First-principles data

HSEsol run on NbTa in Cmme finished: calculated energy band gap = 0.00 eV
HSE06 run on Ag4Mg2Ca in I4/mmm finished: mean atomic volume = 20.9 Å^3/atom
MACE-MPA-0 (machine-learned potential) run on Pd3Ga3Nb2 in C222 (remark: doubtful: it relaxed to a cell whose proportions differ from the given one's by over 8%) finished: mean atomic volume = 16.1 Å^3/atom
LDA run on Sr2Mn4PbGe3 in Amm2 finished: DOS within ~0.2 eV of EF = 0.515 states/eV per atom, spin polarization near the Fermi level = 1.99 %, maximum atom-resolved spin moment = 2.038 μB
LDA run on mercury selenide (HgSe) in C2/m finished: DOS within ~0.4 eV of EF = 0.359 states/eV per atom
r2SCAN run on Ca4NPTe in Cmcm finished: mean atomic volume = 24.1 Å^3/atom
vdW-DF2 run on IrAsTe in P213 finished: formation energy per atom = -0.29 eV per atom
RPA@r²SCAN run on RuZrS in F-43m finished: formation energy per atom = -0.66 eV per atom
r2SCAN run on AlGaHgS3Se in P1, ε_biax = -3% in the (010) plane finished: mean atomic volume = 22.8 Å^3/atom
r2SCAN run on CuInTe2 in P-421m, lattice fixed to that of ScCuTe2 finished: nearest-neighbor distance averaged over all atoms = 2.662 Å, average nearest-neighbor distance at the 10-coordinate In site = 3.190 Å
optB88-vdW run on chalcopyrite ZnSiSb2 finished: mean atomic volume = 28.3 Å^3/atom
PBEsol run on Cd3Mg2Se5 in I-4m2, ε_biax = +1% in the (001) plane finished: mean atomic volume = 27.4 Å^3/atom